Simulation summary

| compound | symmetry | system | functional | average distance between Pd and its 10 nearest neighbours [Å] |
|---|---|---|---|---|
| TiPdAu | Cmme, no. 67 | 2 + 2 superlattice | DFT (PBEsol) | 2.751 |